First-principles data

Calculations on AgRaSF [P4/nmm] (ε_[001] = +1.5%, uniaxial) with hybrid DFT (HSE06) yield a lattice constant a of 4.319 Å, a lattice constant c of 9.692 Å, a density of 7.072 g/cm³, a mean distance to the nearest neighbour of 2.707 Å, a shortest distance from F to its first shell of neighbours of 2.719 Å and a longest distance from F to its first shell of neighbours of 3.054 Å.

With DFT (r2SCAN), we obtain for Ag2SiS3 [P21/c] (+2% uniaxial strain along [010]) a lattice constant a of 6.578 Å, a lattice constant b of 6.782 Å, a lattice constant c of 13.14 Å, a density of 4.371 g/cm³, a mean distance to the nearest neighbour of 2.261 Å and a shortest distance from Si to its first shell of neighbours of 2.093 Å. Measurements on unstrained Ag2SiS3 (monoclinic, P21/c) find a density of 4.3988 g/cm³ (calculated from X-ray cell).

Calculations on CaSrO2 [R-3m] (-1% biaxial strain parallel to (0001)) with hybrid DFT (HSE06) yield a lattice constant a of 3.490 Å, a lattice constant c of 17.41 Å, a density of 4.331 g/cm³, a mean distance to the nearest neighbour of 2.460 Å, a shortest distance from Sr to its first shell of neighbours of 2.531 Å and a longest distance from Sr to its first shell of neighbours of 2.531 Å.

Calculations on Fe5Pt6Pd [Cmmm] (no spin) with DFT (PBEsol) yield a lattice constant a of 3.726 Å, a lattice constant b of 11.27 Å, a lattice constant c of 7.384 Å, a density of 16.67 g/cm³ and a mean distance to the nearest neighbour of 2.560 Å.

With DFT (r2SCAN), we obtain for Pb5Si4C3 [Pm] a lattice constant a of 7.333 Å, a lattice constant b of 3.934 Å, a lattice constant c of 9.635 Å, a density of 7.080 g/cm³, a mean distance to the nearest neighbour of 2.106 Å and a β of the conventional cell of 91.92 °.

Calculations on BiCuRb2Cs3Sb [R3m] (P = 6 GPa) with hybrid DFT (HSE06) yield a lattice constant a of 5.903 Å, a lattice constant c of 27.16 Å, a density of 5.859 g/cm³, a mean distance to the nearest neighbour of 3.113 Å, a shortest distance from Bi to its first shell of neighbours of 2.501 Å and a longest distance from Bi to its first shell of neighbours of 2.501 Å.

Calculations on VPt4Si5 [P3m1] with DFT (r2SCAN) yield a lattice constant a of 3.933 Å, a lattice constant c of 12.02 Å, a density of 10.02 g/cm³ and a mean distance to the nearest neighbour of 2.449 Å.

Calculations on Sc2GeO4 [R-3m] (at 6 GPa) with DFT (r2SCAN) yield a lattice constant a of 3.206 Å, a lattice constant c of 28.55 Å, a density of 4.440 g/cm³, a mean distance to the nearest neighbour of 2.133 Å, a shortest distance from O to its first shell of neighbours of 1.991 Å and a longest distance from O to its first shell of neighbours of 2.344 Å.